Computed values

compound  space group  theory  remark  result
Sn<sub>3</sub>MgBa<sub>3</sub>  Cmcm, no. 63  r2SCAN  the magnetic order is undecided  net magnetic moment μ 0.1 Bohr magnetons per atom
BeCu<sub>8</sub>  I4/mmm, no. 139  r2SCAN  -  lowest principal value of ρ<sub>e</sub>-ph at 300 K from r2SCAN with any correction for spin-orbit interaction 3.12 μΩ-cm
GaCd<sub>2</sub>AgTe<sub>4</sub>  Cm, no. 8  HSE06 with spin-orbit coupling where it matters, at 300 K  -  HSE06 electron DOS mass 0.09 m₀
Sc5MoN6  C2/m  r2SCAN  -  density 5.05 g cm⁻³; energy above the convex hull of competing phases 6 meV atom⁻¹